DFT results

C1 Ge2 Si1 (P-4m2), under biaxial strain of -3% in the (001) plane by GFN1-xTB (tight binding) -> electronic density of states near the Fermi level (within about 0.2 eV) 0.133 states/eV per atom, energy relative to the unstrained structure 17.32 meV/atom, mean in-plane normal stress in the tension-positive convention -5.239 GPa